DFT results

| Compound | Symmetry | Theory | Result |
|---|---|---|---|
| Pt7InSn2Bi2 | I4/mmm, No. 139 | DFT (r2SCAN) | imaginary part of the interband dielectric function at 0.5 eV 92; imaginary part of the interband dielectric function at 0.75 eV 41; imaginary part of the interband dielectric function at 1 eV 33; imaginary part of the interband dielectric function at 1.25 eV 27; imaginary part of the interband dielectric function at 1.5 eV 28; imaginary part of the interband dielectric function at 2 eV 25 |
| Hf6IrAl2 | P-62m, No. 189 | DFT (r2SCAN) | imaginary part of the interband dielectric function at 0.5 eV 55; imaginary part of the interband dielectric function at 0.75 eV 33; imaginary part of the interband dielectric function at 1 eV 22; imaginary part of the interband dielectric function at 1.25 eV 22; imaginary part of the interband dielectric function at 1.5 eV 20; imaginary part of the interband dielectric function at 2 eV 17 |
| Pd2ZrGa | Fm-3m, No. 225 | DFT (r2SCAN) | imaginary part of the interband dielectric function at 3 eV 11; imaginary part of the interband dielectric function at 5 eV 15 |
| BaCu5Al2 | Immm, No. 71 | DFT (r2SCAN) | imaginary part of the interband dielectric function at 3 eV 7.1; imaginary part of the interband dielectric function at 5 eV 5.7 |
| Ca2MgRh4Ga3 | P-4m2 | DFT (r2SCAN) | imaginary part of the interband dielectric function at 0.5 eV 86; imaginary part of the interband dielectric function at 0.75 eV 60; imaginary part of the interband dielectric function at 1 eV 37; imaginary part of the interband dielectric function at 1.25 eV 28; imaginary part of the interband dielectric function at 1.5 eV 24; imaginary part of the interband dielectric function at 2 eV 18 |
| SrAu2Bi2 | I4/mmm | r2SCAN+rVV10 | imaginary part of the interband dielectric function at 3 eV 13; imaginary part of the interband dielectric function at 5 eV 7.0 |
| mercury | Cmmm, No. 65 | DFT (r2SCAN) | imaginary part of the interband dielectric function at 0.5 eV 0.00; imaginary part of the interband dielectric function at 0.75 eV 0.00; imaginary part of the interband dielectric function at 1 eV 0.00; imaginary part of the interband dielectric function at 1.25 eV 0.00; imaginary part of the interband dielectric function at 1.5 eV 0.11; imaginary part of the interband dielectric function at 2 eV 15 |
| Sc3ZrPd4 | R-3m | DFT (r2SCAN) | imaginary part of the interband dielectric function at 0.5 eV 51; imaginary part of the interband dielectric function at 0.75 eV 16; imaginary part of the interband dielectric function at 1 eV 13; imaginary part of the interband dielectric function at 1.25 eV 15; imaginary part of the interband dielectric function at 1.5 eV 11; imaginary part of the interband dielectric function at 2 eV 6.3 |
| CaScP | I4/mmm, No. 139 | DFT (r2SCAN) | imaginary part of the interband dielectric function at 3 eV 10; imaginary part of the interband dielectric function at 5 eV 9.6 |
| La2Ag4InAl3 | P-4m2, No. 115 | DFT (r2SCAN) | imaginary part of the interband dielectric function at 0.5 eV 61; imaginary part of the interband dielectric function at 0.75 eV 35; imaginary part of the interband dielectric function at 1 eV 24; imaginary part of the interband dielectric function at 1.25 eV 20; imaginary part of the interband dielectric function at 1.5 eV 14; imaginary part of the interband dielectric function at 2 eV 14 |
| Pt8InAl2 | C2/m | DFT (r2SCAN) | imaginary part of the interband dielectric function at 0.5 eV 83; imaginary part of the interband dielectric function at 0.75 eV 52; imaginary part of the interband dielectric function at 1 eV 45; imaginary part of the interband dielectric function at 1.25 eV 38; imaginary part of the interband dielectric function at 1.5 eV 32; imaginary part of the interband dielectric function at 2 eV 22 |
| Ta14NbIr | Cmmm | DFT (r2SCAN) | imaginary part of the interband dielectric function at 3 eV 16; imaginary part of the interband dielectric function at 5 eV 14 |
| Au8Zn5Ga | I-4, No. 82 | DFT (r2SCAN) | imaginary part of the interband dielectric function at 0.5 eV 223; imaginary part of the interband dielectric function at 0.75 eV 117; imaginary part of the interband dielectric function at 1 eV 65; imaginary part of the interband dielectric function at 1.25 eV 39; imaginary part of the interband dielectric function at 1.5 eV 21; imaginary part of the interband dielectric function at 2 eV 9.8 |
| Ti3WMo2B4 | Amm2, No. 38 | DFT (r2SCAN) | imaginary part of the interband dielectric function at 3 eV 18; imaginary part of the interband dielectric function at 5 eV 13 |
| CuAgIn4 | I4/mcm, No. 140 | DFT (r2SCAN) | imaginary part of the interband dielectric function at 3 eV 7.9; imaginary part of the interband dielectric function at 5 eV 2.5 |
| Sr3Sn4Bi | I4/mcm | DFT (r2SCAN) | imaginary part of the interband dielectric function at 0.5 eV 23; imaginary part of the interband dielectric function at 0.75 eV 13; imaginary part of the interband dielectric function at 1 eV 21; imaginary part of the interband dielectric function at 1.25 eV 29; imaginary part of the interband dielectric function at 1.5 eV 28; imaginary part of the interband dielectric function at 2 eV 21 |